First-principles data

Calculations on monoclinic Ba2BiPaS6 (barium bismuth protactinium sulfide) in C2/m, #12 with r2SCAN+rVV10 yield a Ba 5p orbital occupancy per atom of 6.0, a barium 5p band centre (filled states only, valence band top at zero) of -12.16 eV, a Bi 6s orbital occupancy per atom of 1.9, a bismuth 6s band centre (filled states only, valence band top at zero) of -9.67 eV, a Bi 6p orbital occupancy per atom of 2.1 and a Pa 6d orbital occupancy per atom of 2.9.

With r2SCAN+rVV10 shifted to the HSE06 gap, we obtain for triclinic C18H15Cl6NO5 in P1, #1 a principal refractive index at 589 nm (13° from b) of 1.58, a refractive index for 589 nm light polarised at an angle of 49° to the a-axis of 1.87 and an index of refraction at 589 nm for light polarized 28° from the c-axis of 1.96.

With r2SCAN+U+rVV10, we obtain for TlCaMnCl6 in P-3 an avg. Bader charge (Tl) of 1.09 e, an avg. Bader charge (Ca) of 1.60 e, an avg. Bader charge (Mn) of 1.46 e and an avg. Bader charge (Cl) of -0.69 e.

With DFT (r2SCAN), we obtain for orthorhombic Ti5As3 (titanium arsenide) in Pnma, #62 a Ti 3d orbital occupancy per atom of 3.0, an EF-referenced center of mass of the occupied Ti 3d partial DOS of -1.97 eV, an As 4s orbital occupancy per atom of 1.5, an EF-referenced center of mass of the occupied As 4s partial DOS of -12.19 eV, an As 4p orbital occupancy per atom of 3.9 and an EF-referenced center of mass of the occupied As 4p partial DOS of -4.33 eV.

Calculations on monoclinic Na2LiCe3S6 (sodium lithium cerium sulfide) in C2/m, #12 with DFT (r2SCAN) yield an effective valence band density of states (300 K) of 2.5e+21 per cm³, a separation of the two highest valence bands in the VBM spin channel of 0.00 eV and an energy distance to the opposite-spin VBM of 2.02 eV.

With DFT (r2SCAN), we obtain for cubic In-Bi compound In7Bi in Fm-3m, #225 an imaginary dielectric function ε2 (interband only) at 3 eV of 7.3 and an imaginary dielectric function ε2 (interband only) at 5 eV of 1.3.

Calculations on CaAuF6 in P-1 with hybrid DFT (HSE06) yield a computed direct band gap of 2.52 eV and a computed fundamental gap including spin–orbit effects of 2.43 eV.

Calculations on cubic GaV4Te4Se4 in F-43m, #216 with DFT (r2SCAN) yield a distance to the convex hull of 36 meV per atom, a crystal binding energy relative to isolated atoms of 3.86 eV atom⁻¹, a theoretical density of 5.88 g/cm3 and a formation energy with SOC of -0.727 eV atom⁻¹.

Calculations on rhombohedral Hf-V-Al compound Hf2V3Al in R-3m, #166 with DFT (r2SCAN) yield an avg. Bader charge (Hf) of 0.96 e, an avg. Bader charge (V) of -0.38 e and an avg. Bader charge (Al) of -0.79 e.

With DFT (r2SCAN), we obtain for Hf4SnGe in P4/mcc a colour parameter L* of 73, a CIE a* of 1, a CIELAB b* of 0.00 and a CIELAB chroma of 1.

With r2SCAN shifted to the HSE06 gap, we obtain for monoclinic CaP2O6 in C2/c, #15 a static refractive index n(0) of 1.57, a high-frequency relative permittivity of 2.46, a n at 589 nm of 1.58, a static electronic birefringence of 0.039, a birefringence value (Δn) at λ = 589 nm of 0.040 and a νd of 81. Experiment gives CaP2O6 (amorphous) a refractive index of 1.542 (at 589 nm).

Calculations on KAg2ScCl6 in R3 with r2SCAN+rVV10 yield a distance to the convex hull of 40 meV per atom, a crystal binding energy relative to isolated atoms of 3.65 eV atom⁻¹ and a theoretical density of 3.36 g/cm3.